Simulation summary

α-cristobalite SiO2(101) with 4.9 single silanols per nm², surface O atom (bonded to H and Si, and to Ni of the adsorbate; donating an H bond to O; 0.1 Å below the adsorbate-free surface's top heavy atom) beside the adsorbed product of the step O-Ni(acac)* + N2H4 → O-Ni(NHNH2)* + Hacac (earlier: Ni(acac)2 binds at O-H and loses acac as Hacac), coverage 0.61 per nm²
functional: r2SCAN+rVV10
remark: the product may have lower forms
internuclear distance of the oxygen-hydrogen bond: 0.97 Å
internuclear distance of the oxygen-silicon bond: 1.67 Å
r(O_surf–Ni_ads): 1.99 Å
length of the hydrogen bond donated to oxygen, measured between H and the acceptor: 2.26 Å

(0001)-oriented α-Al2O3 with its surface hydroxylated to 15.3 bridging OH per nm², surface O atom (bonded to H and 2 Al, and to Al of the adsorbate; donating 2 H bonds to O; 0.1 Å above the adsorbate-free surface's top heavy atom) beside intact adsorbed AlH3(NMe3), coverage 0.73 per nm²
functional: r2SCAN+rVV10
internuclear distance of the oxygen-hydrogen bond: 0.98 Å
shortest O–Al bond length: 1.89 Å
longest O-Al bond distance: 2.10 Å
r(O_surf–Al_ads): 1.99 Å
minimum hydrogen–acceptor distance in hydrogen bonds donated to oxygen: 2.01 Å

bare (111) face of Cu2O, surface O atom (bonded to H and 3 Cu; 0.2 Å below the adsorbate-free surface's top heavy atom) beside intact adsorbed HCOOH, coverage 0.81 per nm²
functional: r2SCAN+rVV10
remark: another termination may be more stable; the surface is metastable, as it has a lower form; partly dissociated, with a bond stretched by over 18%; includes a rearrangement of the slab
internuclear distance of the oxygen-hydrogen bond: 1.26 Å
shortest O–Cu bond length: 1.83 Å
longest O-Cu bond distance: 1.86 Å

bare (110) face of InP, O atom (bonded to H and C) of intact adsorbed HCOOH, coverage 0.68 per nm²
functional: r2SCAN+rVV10
internuclear distance of the oxygen-hydrogen bond: 1.02 Å
internuclear distance of the oxygen-carbon bond: 1.30 Å
height relative to the topmost heavy atom of the surface before adsorption: 2.3 Å